DFT results

| Compound | Symmetry | System | Theory | Remark | Ionisation energy [eV] | measured |
|---|---|---|---|---|---|---|
| Al<sub>6</sub>As<sub>5</sub>P | P31m, #157 | (10-10) face, 12.0 Å film | DFT (PBE) | - | 5.44 | - |
| CaMg<sub>2</sub>Sb<sub>2</sub> | - | slab cut parallel to the (0001) plane, about 8 Å thick | DFT (PBEsol) | - | 4.04 | - |
| Al4P2AsSb | Cm | (010) surface, 6.1 Å film | HSE06 hybrid DFT | doubtful: the step to a band edge, which was taken from another method's bands, may not hold here | 5.73 | - |
| cubic Na<sub>3</sub>Sb | - | (110) face, 5.3 Å film | DFT (PBE) | - | 2.99 | Na3Sb (P63/mmc): ionisation energy = 3.1 eV (film, effective photoemission threshold of photocathode) |
| AlAs<sub>3</sub>In<sub>2</sub> | I-4m2, #119 | (100) face, 8.4 Å film | HSEsol | - | 5.47 | - |
| ordered Cd<sub>0.25</sub>Zn<sub>0.75</sub>O | P3m1, #156 | (11-20) face, 5.0 Å film | DFT-LDA | - | 6.32 | - |
| monoclinic GaInO<sub>3</sub> | - | (001) face, 17.7 Å film | r2SCAN meta-GGA | - | 6.72 | - |
| B1 FRb | - | (001) face, 14.4 Å film | DFT (PBE) | - | 5.67 | - |